- rhombohedral Ni3C: AM05 (remark: doubtful: it includes the strain energy of another functional's geometry) E_f 0.02 eV/atom; vs observed: Ni3C (hexagonal, R-3c): formation enthalpy 36 kJ/mol, or 0.0933 eV/atom (298 K)
- Ta3Mo5 (Im-3m), neutral Ta antisite on the Mo site (Ta_Mo) (next to 8 Mo), 32-atom cell, Mo-rich growth conditions: optB88-vdW (remark: doubtful: it includes the strain energy of another functional's geometry) formation energy 0.07 eV
- scheelite-type BaWO4 (I41/a), Bi substituting for Ba, 1 in 4: LDA+U total spin moment ms of the cell 0.992 μ_B, maximum local spin moment 0.380 μ_B
- B19 TiAu (100) (Pmma), film thickness 13.8 Å: PBEsol net magnetization 0.33 Bohr magnetons per atom
- CsAlTe3 (P21/c), neutral Ar at an interstitial site (Ar_i), 40 atoms per supercell: PBEsol maximum change in position of a host atom 1.008 Å
- CsCl2 (010) (C2/m), film thickness 9.4 Å: PBEsol E_vac − E_CBM 4.02 eV
- Co3Ga2Al2 (R-3m): HISS electronic density of states near the Fermi level (within about 0.2 eV) 0.477 states/eV per atom
- Ga3P2As (P3m1), Sn substituting for Ga (Sn_Ga) (site 2 of 6), sublattice concentration 1/24: PET-OMat-S (machine-learned potential) substitution energy 1.07 eV